First-principles data

Calculations on CrFe8 in I4/mmm with DFT (r2SCAN) yield a wavelength (dip in reflectance) of 390 nm and a reflectance (dip in reflectance) of 51 %.